First-principles data

GFN1-xTB (tight binding) run on Ag8Sn [I4/mmm] finished: volume = 18.3 Å³/atom
DFT-r2SCAN run on ZrNi2In3 [P6/mmm] finished: mass density = 8.309 g/cc, average nearest-neighbour interatomic distance = 2.709 Å, length of lattice vector a = 5.581 Å, unit-cell parameter c = 4.098 Å, mean bond length between the In site and its 8 nearest neighbours = 2.698 Å
DFT-r2SCAN run on NbIrCo2 [Amm2] finished: length of lattice vector a = 4.227 Å, b lattice parameter = 5.345 Å, unit-cell parameter c = 9.166 Å, mass density = 12.93 g/cc, average nearest-neighbour interatomic distance = 2.554 Å, minimum first-shell distance around Co = 2.522 Å
DFT-PBEsol run on Ti10Mn8FeRu [I4/mmm] (remark: doubtful) finished: magnetic moment = 0.23 μB per atom
r²SCAN+rVV10 run on Zn2CrSe4 [P-42m] finished: volume = 25.9 Å³/atom
MACE-MPA-0 (machine-learned potential) run on SrZnO2 [R-3m], biaxial ε∥ = +1%, (10-10) plane finished: strain energy per atom = 1.557 meV per atom, half-trace of the in-plane stress tensor (compression negative) = 1.275 GPa
TM run on SnGeSe2 [C2/m] finished: volume = 23.9 Å³/atom
DFT-PBEsol run on Mg5CrNi2O8 [P4/mmm] finished: N(E) within ~0.4 eV of EF = 0.213 states/eV per atom, near-EF spin polarization = -39.67 %, Voigt–Reuss–Hill shear modulus = 92.18 GPa, Hill-averaged Young's modulus = 235.1 GPa, elastic constant C11 = 281.1 GPa, elastic constant C12 = 115.9 GPa